HSE06 predicts that an adatom of C on free-standing monolayer 2H-MoTe2 (remark: the same atoms are lower as another defect; such values missed their lab check) has a transition level above valence band (+2/+1) of -0.12 eV, a transition level below conduction band (+2/+1) of 1.69 eV, a transition level relative to the vacuum level (+2/+1) of -5.34 eV, a transition level above valence band (+1/0) of 0.55 eV, a transition level below conduction band (+1/0) of 1.02 eV and a transition level relative to the vacuum level (+1/0) of -4.67 eV. RPBE//r2SCAN+rVV10 predicts that the reaction N-H* + RuO4 → N* and (RuO4·H)* on NH-terminated TiN(111) (a full NH monolayer on the sites of the next N layer) (lateral cell area: 0.93 nm²) (remark: r2SCAN+rVV10 missed its lab check on barriers) has a transition-state energy (relative to the separated reactants) of -1.12 eV. PBEsol gives B2 ScRh in Pm-3m (r2SCAN structure) a product ρλ of resistivity and mean free path (constant mean free path) of 16.4 ×10⁻¹⁶ Ω m². PBE0-D3(BJ) gives the gas-phase reaction CH3F → CH2F + H (remark: not checked against measurements) a reaction enthalpy at 298 K of 405.8 kJ/mol and a reaction entropy at 298 K and 1 bar of 122 J/(mol K).